{"formula": "PrLi₃P₂", "sg": "P-3m1, No. 164", "xc": "r²SCAN shifted to the HSE06 gap", "refractive index at 589 nm (E ⊥ c)": 3.77, "index of refraction along c at a wavelength of 589 nm": 3.99}
{"formula": "In₃Bi₂O₈", "sg": "C2/m, No. 12", "xc": "DFT-HSE06", "calculated single-spin-channel band gap [eV]": 3.28}
{"formula": "PdNb₄", "sg": "C2/m, No. 12", "xc": "DFT-r2SCAN", "interband contribution to ε_2 at 0.5 eV": 127, "interband contribution to ε_2 at 0.75 eV": 100, "interband contribution to ε_2 at 1 eV": 74, "interband contribution to ε_2 at 1.25 eV": 49, "interband contribution to ε_2 at 1.5 eV": 43, "interband contribution to ε_2 at 2 eV": 30}
{"formula": "Er12Re5C15", "sg": "P-62m", "xc": "DFT-r2SCAN", "average QTAIM atomic volume of Er [Å³]": 14.8, "average QTAIM atomic volume of Re [Å³]": 20.7, "average QTAIM atomic volume of C [Å³]": 14.0}